According to PBEsol, Sr5MgO6 (space group C2/m) has a lowest zone-center optical phonon frequency (negative if imaginary) of -71.19 cm⁻¹, an orientationally averaged electronic relative permittivity ε<sub>r</sub>,∞ of 3.883 and an isotropically averaged refractive index n(λ → ∞) of 1.970.

According to PET-OMat-S (machine-learned potential), Zr<sub>8</sub>LiPdAg<sub>2</sub> (space group I4/mmm, #139) (strained +1.5% in shear between [100] and [001]) has a lowest zone-center optical phonon frequency (negative if imaginary) of 68.62 cm⁻¹.

At the N12 level, niobium diarsenide (space group C2/m, #12) ((100) biaxial strain, ε<sub>∥</sub> = +3%, ε<sub>⊥</sub> = 0) shows a lowest zone-center optical phonon frequency (negative if imaginary) of 123.6 cm⁻¹.

According to SevenNet-l3i5 (machine-learned potential), PdInO2 (space group P63/mmc) has a lowest zone-center optical phonon frequency (negative if imaginary) of 41.53 cm⁻¹.